Simulation summary

At the r2SCAN on HSE06 geometries level, N on O's site next to interstitial Cu in α-quartz SiO2 [P3221] (charge -1, spin 1/2, about C1 symmetry, nucleus: Cu with 1 N at 1.90 Å, 1 Si at 2.31 Å and 1 O at 2.36 Å, part of the defect and with the most spin) (remark: transition-metal guests' couplings missed their lab check; this charge is never the stable one) shows an A_iso(⁶³Cu) of 2450 MHz and a ⁶³Cu anisotropic hyperfine constant b (A∥ = a + 2b) of 45.1 MHz.
According to r2SCAN on HSE06 geometries, Cu on Ti's site in rutile TiO2 [P42/mnm] (charge +2, spin 5/2, about C1 symmetry, nucleus: Cu with 6 O at 1.95 to 1.97 Å, part of the defect and with the most spin) (remark: transition-metal guests' couplings missed their lab check; a lower, rearranged state exists; much of the isotropic part may be the PAW potential's error; the orbital term is left out, and may be large) has an A_iso(⁶³Cu) of -126 MHz.